{"compound": "ThOS", "space_group": "P4/nmm", "method": "DFT (r2SCAN)", "√⟨u²⟩ per Cartesian component for Th at 298 K [Å]": 0.062, "√⟨u²⟩ per Cartesian component for O at 298 K [Å]": 0.074, "√⟨u²⟩ per Cartesian component for S at 298 K [Å]": 0.077}
{"compound": "clinopyroxene NaGe2VO6", "method": "hybrid DFT (HSE06)", "electronic contribution to the dielectric constant": 3.39, "refraction index": 1.84, "linear birefringence": 0.056, "below-gap reflectance": 0.087, "α_el [Å³ per formula unit]": 12.2}
{"compound": "FeB-type HfSi", "method": "DFT (r2SCAN)", "resistivity ρ_a at T = 300 K [μΩ cm]": 18, "electrical resistivity along the b axis at 300 K [μΩ cm]": 17, "resistivity parallel to c at 300 K [μΩ cm]": 18}
{"compound": "CdSiSb2", "space_group": "I-42d", "system": "at 300 K", "method": "r2SCAN+rVV10", "frequency below which phonons contribute 50% of κ_L [1/cm]": 27, "frequency below which phonons contribute 90% of κ_L [1/cm]": 87}